Simulation summary

r2SCAN run on Zn6AgNiRh4 [I4/mmm] finished: cell volume per atom = 13.4 Å^3/atom